Computed values

ZnSSe (81.25% Se)/Ge, coherently strained to (110)-oriented Ge was studied in HSE06+SOC, where its E_v(first layer) - E_v(second layer) equals -1.618 eV, its calculated band gap E_g of the first layer equals 2.360 eV and its calculated band gap E_g of the second layer equals 0.716 eV.

AlGaN (87.5% Al)/AlGaN (56.25% Al), coherently strained to (0001)-oriented AlN was studied in HSE06+SOC (remark: this method failed a lab check: barrier for holes), where its E_v(first layer) - E_v(second layer) equals -0.301 eV.

Within a dielectric-dependent hybrid+SOC, β-AlGaO3/β-(Al0.625Ga0.375)2O3, coherently strained to (−201)-oriented β-(Al0.625Ga0.375)2O3 (remark: this method failed a lab check: barrier for holes) is found to have an E_v(first layer) - E_v(second layer) of 0.099 eV.

AgTa0.75Nb0.25O3/YScO3, coherently strained to (001)-oriented AgTa0.75Nb0.25O3 was studied in a dielectric-dependent hybrid+SOC, where its E_v(first layer) - E_v(second layer) equals 0.726 eV, its calculated band gap E_g of the first layer equals 2.903 eV and its calculated band gap E_g of the second layer equals 6.766 eV.